Formula	System	Theory	Remark	Result
hydroxylated (101) face of α-cristobalite SiO2 with 4.9 OH nm⁻² present as single silanols	band of the Si-O stretch of OH bonded to Si (the higher in wavenumber of 2 such; one mode per cell) at the reacting site after the step O-SiMe3* + SiH2(NEt2)2 → O-SiH2(NEt2)* + SiMe3(NEt2) (earlier: SiMe3(NMe2) binds at O-H and loses NMe2 as HNMe2), 1.6 nm² surface cell	rev-vdW-DF2	not checked against measurements; the product may have lower forms	integrated IR absorption intensity per cell, polarised along the surface normal 150 km/mol
Si3Ge (P-4m2) with Ti on 6.25% of the Ge sites (7.5×10²⁰ cm⁻³)	ordered alloy, periodic array of neutral dopants, at the undoped r2SCAN lattice, no spin-orbit coupling	HSE06 on r²SCAN geometries	not checked against measurements	mean energy of the Ti d level in the valence band (above the valence band edge) -1.02 eV; bottom of the Ti d level in the valence band (above the valence band edge) -1.10 eV; top of the Ti d level in the valence band (above the valence band edge) -0.97 eV; filling of the Ti d level in the valence band 100 %; share on Ti of the Ti d level in the valence band 28 %
amorphous InGaO_x (In/Ga = 1/5)	O atom (bonded to 3 Ga; 2.44 Å from the defect) at an O vacancy holding two H (charge +2; as one H on metal and a hydroxyl; the missing O was bonded to 3 Ga; nearest metals Ga at 1.9 Å, Ga at 2.2 Å, Ga at 2.3 Å, In at 3.5 Å and Ga at 3.7 Å)	DFT-r2SCAN	not checked against measurements; a learned potential made the glass; without the cell's charged background, about 0.2 eV higher per unit of positive charge; with the core hole its sign may differ	initial-state O 1s core-level binding energy shift relative to the O average in the defect-free film 0.41 eV; O 1s binding energy shift in the initial-state approximation, relative to the same atom without the defect 0.33 eV
W deposition reaction WCl5(g) + 5/6 (CH3)3CNH2(g) → W(s) + 5/6 CH3CCH(g) + 5/6 HCN(g) + 5 HCl(g)	-	rev-vdW-DF2	this method missed its lab check, putting depositions too far uphill	reaction energy (electronic) 5.24 eV; Gibbs reaction energy at 200 °C, all gases at 1 bar each 1.33 eV; Gibbs reaction energy at 300 °C, all gases at 1 bar each 0.66 eV; Gibbs reaction energy at 400 °C, all gases at 1 bar each -0.03 eV
aqueous [Co(C7H3NO4)(H2O)3]	distorted octahedral, quartet, ligand bound by 2 carboxyl O and 1 ring N; ligand, in any protonation state: dipicolinate	B3LYP-D4/C-PCM with no outer waters	-	bond length d(Co–N) to the ligand's ring donor atom 2.043 Å; bond distance between the cobalt centre and the carboxyl O donor atom 2.135 Å; d_min(Co–OH2) 2.095 Å; maximum Co–O(water) bond length 2.184 Å
reaction Al(CH3CH(CH2)CH3)3* → Al(CH3CH(CH2)CH3)2* + CH3CH(CH2)CH3* on Al-terminated θ-CuAl2(001) precovered with 1.1 iPr-amd per nm²	1.83 nm² cell, iPr-amd: N,N'-diisopropylacetamidinate	harmonic transition-state theory on r²SCAN+rVV10//rev-vdW-DF2	the same calculation in rev-vdW-DF2 missed its lab check on clean surfaces' barriers; the layer rearranges into a higher form than its reference, and a lower one may exist; the barrier may be far too high, as the top wasn't joined to the reactant; any barrier to entering the layer is left out; no saddle, as the path falls straight to the products; may be too fast, as any rise to the separated fragments isn't counted	log10 γ (reaction probability per gas-phase collision with the surface, no blocking by the layer, 300 °C) -4.8
zinc-blende GeSi	phosphorus-vacancy pair (P_Si–V_Si), ordered alloy, total magnetic moment 0 μB for q = +1 and 1 μB for q = 0	DFT-r2SCAN	the same atoms are lower as another defect; the spin is unsure; such values missed their lab check	0 K emission peak width (FWHM) for capture of a CBM electron by the +1 charge state 0.06 eV
bulk GaN (P63mc) in which scandium occupies 6.25% of the gallium positions (impurity density 2.7×10²¹ cm⁻³)	periodic dopants in charge state q = 0, undoped lattice parameters from r2SCAN, w/o SOC	TASK on r²SCAN geometries	not checked against measurements	centre of the Sc d level in the conduction band measured from the top of the valence band 5.78 eV; E_bottom(Sc d level in CB) − EV 5.23 eV; maximum energy of the Sc d band within the conduction band (VBM = 0) 6.93 eV; electron filling of the scandium d level resonant with the conduction band 0.0 %; percentage scandium character of the resonant Sc d level in the conduction band 55 %